* cubic Ba$_8$ScHf$_3$Ta$_4$O$_{24}$ in No. 221, compare: mixture: RPBE DFT-RPBE band gap energy E$_g$ 0.00 eV
* tetragonal zirconium sesquioxide in No. 115, compare: mixture: RPBE DFT-RPBE band gap energy E$_g$ 0.00 eV
* NiP3 in Im-3, compare: mixture: RPBE DFT-RPBE band gap energy E$_g$ 0.00 eV